* InGa3Se3S (P3m1), +0.75% biaxial strain in the (0001) plane: PBE+D3(BJ) hole effective mass (harmonic mean over directions) 0.214 m_0, ΔE vs. the undeformed cell 0.775 meV per atom, average in-plane normal stress (+ tensile, − compressive) 0.749 GPa
* 2H-SiC (P63mc): PBEsol lattice parameter a 3.078 Å, c 5.051 Å, ρ 3.214 g/cm3, ⟨dNN⟩ 1.884 Å, minimum distance from Si to its nearest neighbors 1.884 Å, largest Si–ligand distance in the first coordination shell 1.898 Å; vs experimental value: a = 3.08, c = 5.05 Å (2H (wurtzite)), density = 3.2 g/cm³ (2H wurtzite, single crystal, X-ray density, X-ray diffraction)
* SrCeAlO4 (I4mm): LDA+U average volume per atom 12.1 Å3/atom
* Mg3PCl3 (Pm-3m): PBE (remark: doubtful: it includes the strain energy of another functional's geometry) E_f -1.40 eV atom⁻¹
* 2H-MoTe2: HSE06@PBE theoretical band gap 1.06 eV; vs experimental value: band gap = 1.0 eV (single crystal, resistivity versus temperature)
* tetragonal Nb5Ge3, +2% biaxial strain in the (001) plane: r2SCAN strain along the (001) plane normal -1.480 %
* WMoO6 (P4mm), -0.75% biaxial strain in the (001) plane: PBE (remark: without LO-TO splitting) ω_max(Γ) 1008 1/cm
* In2TaNb3Ge4Sb2 (I4mm): PBEsol E_f -0.20 eV atom⁻¹
* Mg3Zn2CdS3Se3 (P31m): r2SCAN E_f -1.23 eV atom⁻¹
* Sn2Si2CGe3 (R3m), at 2 GPa: PET-OMat-S (machine-learned potential) average volume per atom 21.9 Å3/atom
* Cd3S2Te (P3m1): r2SCAN (remark: without LO-TO splitting) ω_max(Γ) 289 1/cm
* cubic CsPbI3, at 4 GPa: PBE lattice parameter a 6.035 Å, ρ 5.446 g/cm3, ⟨dNN⟩ 3.267 Å, minimum distance from I to its nearest neighbors 3.017 Å, largest I–ligand distance in the first coordination shell 3.017 Å, volumetric strain -16.10 %; vs experimental value: CsPbI3 (cubic perovskite, Pm-3m) at ambient pressure: a = 6.289 Å